Within SevenNet-l3i5+D3(BJ) (machine-learned potential), AlGaB2N4 (Amm2, orthorhombic) (uniaxially strained by -1% along [100]) is found to have a ΔE vs. the undeformed cell of 1.190 meV/atom and a uniaxial stress σ (positive in tension) of -4.698 GPa.